rev-vdW-DF2 gives an ordered monolayer of the thiol C11H22S (R-SH → RS* + H*, R = undec-10-enyl, H* on a surface anion) on α-Al2O3 (surface orientation (0001), no adsorbates) (3.41 molecules per nm², 2 per cell) (remark: not checked against measurements) a reaction energy per molecule relative to the uncoated surface and gas-phase molecules (negative = favorable) of -2.21 eV and an area-normalized reaction energy with respect to the uncoated substrate and the vapor (negative values favorable) of -7.5 eV/nm². r2SCAN+rVV10 on rev-vdW-DF2 geometries gives an ordered monolayer of the carboxylic acid C3H6O2 (R-COOH → RCOO* + ½ H2, R = ethyl) on bare Co(0001) (5.44 molecules per nm², 2 per cell) (remark: not checked against measurements) a reaction energy per molecule relative to the uncoated surface and gas-phase molecules (negative = favorable) of -1.18 eV and a bare-substrate work function of 5.11 eV. r2SCAN+rVV10 on rev-vdW-DF2 geometries predicts that an ordered monolayer of the alkene C20H40 (Si-H* + R-CH=CH2 → Si-CH2CH2R*, R = octadecyl) on Si(111):H (1 H per topmost Si) (3.13 molecules per nm², 2 per cell) (remark: not checked against measurements) has a reaction energy per molecule relative to the uncoated surface and gas-phase molecules (negative = favorable) of -2.87 eV. BEEF-vdW on rev-vdW-DF2 geometries gives an ordered monolayer of the phosphonic acid C2H7O3P (R-PO(OH)2 → RPO3H* + ½ H2, R = ethyl) on bare (110)-oriented molybdenum surface (4.77 molecules per nm², 1 per cell) (remark: not checked against measurements) a reaction energy per molecule relative to the uncoated surface and gas-phase molecules (negative = favorable) of -2.35 eV and a bare-substrate work function of 4.79 eV. BEEF-vdW on rev-vdW-DF2 geometries predicts that an ordered monolayer of the phosphonic acid C2H7O3P (R-PO(OH)2 → RPO3H* + H*, R = ethyl, H* on a surface anion) on (001) face of bare monoclinic WO3 (1.84 molecules per nm², 1 per cell) (remark: not checked against measurements; protons moved, so the layer isn't quite the equation's product) has a reaction energy per molecule relative to the uncoated surface and gas-phase molecules (negative = favorable) of -1.56 eV. BEEF-vdW on rev-vdW-DF2 geometries predicts that an ordered monolayer of the thiol C6H5F9S (R-SH → RS* + ½ H2, R = 1H,1H,2H,2H-perfluorohexyl) on bare (111)-oriented copper surface (3.04 molecules per nm², 1 per cell) (remark: not checked against measurements; without the metal adatoms that real thiolates bind) has a reaction energy per molecule relative to the uncoated surface and gas-phase molecules (negative = favorable) of -1.28 eV. BEEF-vdW on rev-vdW-DF2 geometries predicts that an ordered monolayer of the phosphonic acid C8H19O3P (R-PO(OH)2 → RPO3H* + ½ H2, R = octyl) on bare (111)-oriented gold surface (4.58 molecules per nm², 1 per cell) (remark: not checked against measurements; without the herringbone reconstruction) has a reaction energy per molecule relative to the uncoated surface and gas-phase molecules (negative = favorable) of -0.44 eV and a bare-substrate work function of 5.34 eV. BEEF-vdW on rev-vdW-DF2 geometries predicts that an ordered monolayer of the thiol C10H5F17S (R-SH → RS* + ½ H2, R = 1H,1H,2H,2H-perfluorodecyl) on bare (0001)-oriented ruthenium surface (2.27 molecules per nm², 1 per cell) (remark: not checked against measurements) has a reaction energy per molecule relative to the uncoated surface and gas-phase molecules (negative = favorable) of -2.51 eV and a bare-substrate work function of 5.23 eV. rev-vdW-DF2 gives an ordered monolayer of the thiol C2H6S (R-SH → RS* + ½ H2, R = ethyl) on bare (110)-oriented tantalum surface (3.72 molecules per nm², 2 per cell) (remark: not checked against measurements) a reaction energy per molecule relative to the uncoated surface and gas-phase molecules (negative = favorable) of -2.96 eV, an area-normalized reaction energy with respect to the uncoated substrate and the vapor (negative values favorable) of -11.0 eV/nm² and a bare-substrate work function of 5.00 eV. optB88-vdW on rev-vdW-DF2 geometries gives an ordered monolayer of the phosphonic acid C12H27O3P (R-PO(OH)2 → RPO3H* + ½ H2, R = dodecyl) on bare (110)-oriented tungsten surface (4.72 molecules per nm², 1 per cell) (remark: not checked against measurements) a reaction energy per molecule relative to the uncoated surface and gas-phase molecules (negative = favorable) of -4.30 eV. BEEF-vdW on rev-vdW-DF2 geometries gives an ordered monolayer of the carboxylic acid C7H6O2 (R-COOH → RCOO* + H*, R = phenyl, H* on a surface anion) on (-111) face of bare monoclinic ZrO2 (2.25 molecules per nm², 1 per cell) (remark: not checked against measurements) a reaction energy per molecule relative to the uncoated surface and gas-phase molecules (negative = favorable) of -2.11 eV. BEEF-vdW on rev-vdW-DF2 geometries gives an ordered monolayer of the thiol C2H6S (R-SH → RS* + H*, R = ethyl, H* on a surface anion) on bare Cu2O(111) (4.84 molecules per nm², 3 per cell) (remark: not checked against measurements; a non-stoichiometric surface may be more stable; the molecules pull a cation off the surface, and may etch it) a reaction energy per molecule relative to the uncoated surface and gas-phase molecules (negative = favorable) of -1.55 eV. optB88-vdW on rev-vdW-DF2 geometries predicts that an ordered monolayer of the aminosilane C14H16F17NSi (O-H* + R-SiMe2(NMe2) → O-SiMe2R* + HNMe2, R = 1H,1H,2H,2H-perfluorodecyl) on α-quartz SiO2(0001) with 9.7 geminal silanols per nm² (3.25 molecules per nm², 2 per cell) (remark: not checked against measurements) has a reaction energy per molecule relative to the uncoated surface and gas-phase molecules (negative = favorable) of -0.63 eV. BEEF-vdW on rev-vdW-DF2 geometries gives an ordered monolayer of the thiol C18H38S (R-SH → RS* + ½ H2, R = octadecyl) on bare (111)-oriented rhodium surface (5.36 molecules per nm², 1 per cell) (remark: not checked against measurements) a reaction energy per molecule relative to the uncoated surface and gas-phase molecules (negative = favorable) of -2.75 eV and a bare-substrate work function of 5.37 eV. rev-vdW-DF2 gives an ordered monolayer of the alcohol C12H26O (R-OH → RO* + H*, R = dodecyl, H* on a surface anion) on (-111) face of bare monoclinic HfO2 (2.29 molecules per nm², 1 per cell) (remark: not checked against measurements) a reaction energy per molecule relative to the uncoated surface and gas-phase molecules (negative = favorable) of -2.47 eV and an area-normalized reaction energy with respect to the uncoated substrate and the vapor (negative values favorable) of -5.7 eV/nm². r2SCAN+rVV10 on rev-vdW-DF2 geometries predicts that an ordered monolayer of the phosphonic acid C11H25O3P (R-PO(OH)2 → RPO3H* + H*, R = undecyl, H* on a surface anion) on anatase-type TiO2 with a clean exposed (101) plane (5.17 molecules per nm², 2 per cell) (remark: not checked against measurements; protons moved, so the layer isn't quite the equation's product) has a reaction energy per molecule relative to the uncoated surface and gas-phase molecules (negative = favorable) of -2.94 eV.